Formula & Functional & Remark & Highest occupied level relative to the bulk valence band maximum [eV] & Lowest empty level relative to the bulk conduction band minimum [eV] \\
\hline
Σ3 (110) twist grain boundary in diamond-cubic Si & PBEsol & from thin grains and few k-points, so it can be tenths of an eV off & -0.05 & 0.12 \\